Compound	Space group	Case	Method	Result
KCu4S3	P4/mmm	biaxially strained by +1% in the (001) plane	DFT-PBEsol	density of electronic states g(E) within roughly 0.2 eV on either side of the Fermi level 0.477 states/eV per atom; energy difference ΔE with respect to the unstrained lattice 0.800 meV per atom; average of the two in-plane principal stresses (tension taken as positive) 0.678 GPa
BaPbCo2O6	P-6m2	spin polarization neglected	DFT (r2SCAN)	density of electronic states g(E) within roughly 0.2 eV on either side of the Fermi level 1.210 states/eV per atom; energy relative to the ferromagnetically initialized state 215.7 meV per Co atom
Co2CuAl4	I4/mmm	-	r2SCAN+rVV10	density of electronic states g(E) within roughly 0.2 eV on either side of the Fermi level 0.608 states/eV per atom
TaSbRh6	P4/mmm	uniaxial strain ∥ [110]: -1.2%	hybrid DFT (HSE06)	density of electronic states g(E) within roughly 0.2 eV on either side of the Fermi level 0.399 states/eV per atom; energy difference ΔE with respect to the unstrained lattice 2.609 meV per atom; tension-positive uniaxial stress -4.938 GPa